Simulation summary

At the rev-vdW-DF2 level, NbP in I41md shows a cell volume per atom of 16 Å3/atom.
At the r2SCAN+rVV10 level, layered hexagonal (held flat) AlN with B on 16.7% of the cation sites (stress-free, one quasi-random Al40B8N48 cell) shows a cell volume divided by the number of cation sites of 19.01 Å³ and a lattice constant ratio (c/a) of 1.444.